DFT results

We ran DFT (r2SCAN) on monoclinic Nb2IrTe4 (space group C2/m, no. 12) and found that its magnetic moment is 0.0 μB per atom.
When tetragonal Rh3Pb3Bi4 (space group I4/mcm, no. 140) is calculated with r2SCAN+rVV10, the magnetic moment is 0.0 μB per atom.
We ran DFT (r2SCAN) on hexagonal CrIr3 (space group P63/mmc, no. 194) and found that its magnetic moment is 0.3 μB per atom.
We ran r2SCAN+rVV10 on trigonal RbNa2Al4Ti6N13 (space group P-3m1, no. 164) and found that its magnetic moment is 0.0 μB per atom.
We ran DFT (r2SCAN) on monoclinic La6Nd4Ir23 (space group C2/m, no. 12) (remark: 4f moments left out) and found that its magnetic moment is 0.0 μB per atom.
We ran DFT (r2SCAN) on orthorhombic Th2ZrO6 (space group Immm, no. 71) and found that its magnetic moment is 0.0 μB per atom.
We ran DFT (r2SCAN) on Ni4GeSi3 (space group P21/m) and found that its magnetic moment is 0.0 μB per atom.
We ran DFT (r2SCAN) on cubic Sc3Ti13C8 (space group Pm-3m, no. 221) (remark: the magnetic order is undecided) and found that its magnetic moment is 0.1 μB per atom.
We ran DFT (r2SCAN) on tetragonal Fe4CoAs4H (space group I4/m, no. 87) and found that its magnetic moment is 0.0 μB per atom.
When trigonal TlZr2AsSe2 (space group P-3m1, no. 164) is calculated with r2SCAN+rVV10, the magnetic moment is 0.0 μB per atom.
When tetragonal MgCd3Te4 (space group I-42m, no. 121) is calculated with HSEsol, the magnetic moment is 0.0 μB per atom.
We ran r2SCAN+rVV10 on tetragonal Cs3HgCl5 (space group I4/mcm, no. 140) and found that its magnetic moment is 0.0 μB per atom.
We ran r2SCAN+U on brownmillerite-type Ca2Fe2O5 and found that its magnetic moment is 0.0 μB per atom.
We ran r2SCAN+rVV10 on tetragonal TiNi8InGa6 (space group P4/mmm, no. 123) and found that its magnetic moment is 0.0 μB per atom.
When cubic CaHg2In (space group Fm-3m, no. 225) is calculated with r2SCAN+rVV10, the magnetic moment is 0.0 μB per atom.
We ran DFT (r2SCAN) on rhombohedral Hf6N (space group R-3, no. 148) and found that its magnetic moment is 0.0 μB per atom.
We ran DFT (r2SCAN) on InZr4N4 (space group I4/mmm) and found that its magnetic moment is 0.0 μB per atom.
We ran r2SCAN+U+rVV10 on trigonal Ni4MnRe4As2TeO28 (space group P312, no. 149) (remark: the magnetic order is undecided) and found that its magnetic moment is 0.0 μB per atom.
When rhombohedral Zr3N2S2 (space group R-3m, no. 166) is calculated with r2SCAN+D4, the magnetic moment is 0.0 μB per atom.
We ran r2SCAN+rVV10 on triclinic LiMoO3 (space group P-1, no. 2) and found that its magnetic moment is 0.0 μB per atom.
When monoclinic Na2ZnNiO4 (space group P2/m, no. 10) is calculated with DFT (r2SCAN) (remark: the magnetic order is undecided), the magnetic moment is 0.0 μB per atom.
We ran DFT (r2SCAN) on Ni3Cu2Al5 (space group P4/mmm) and found that its magnetic moment is 0.0 μB per atom.
We ran DFT (r2SCAN) on monoclinic MnFe4Co6Si (space group C2/m, no. 12) and found that its magnetic moment is 2.1 μB per atom.
When triclinic Mg5TeSe3S (space group P1, no. 1) is calculated with DFT (r2SCAN), the magnetic moment is 0.0 μB per atom.
We ran DFT (r2SCAN) on K24Ir8O33 (space group Fmm2) (remark: the magnetic order is undecided) and found that its magnetic moment is 0.1 μB per atom.
When triclinic TeSO6 (space group P-1, no. 2) is calculated with r2SCAN+D4, the magnetic moment is 0.0 μB per atom.
When Bi8Se (space group P21/m) is calculated with r2SCAN+rVV10, the magnetic moment is 0.0 μB per atom.
When MnIn22SiAs8Se24 (space group Cm) is calculated with r2SCAN+rVV10 (remark: the magnetic order is undecided), the magnetic moment is 0.1 μB per atom.
When orthorhombic Hf2ON2 (space group Ibca, no. 73) is calculated with DFT (r2SCAN), the magnetic moment is 0.0 μB per atom.
We ran r2SCAN+rVV10 on monoclinic Bi2GaTiVO9 (space group Cm, no. 8) and found that its magnetic moment is 0.0 μB per atom.
When tetragonal ZrCuP2 (space group P4/nmm, no. 129) is calculated with DFT (r2SCAN), the magnetic moment is 0.0 μB per atom.
We ran r2SCAN+rVV10 on Ba2PdGeO6 (space group Fm-3m) and found that its magnetic moment is 0.0 μB per atom.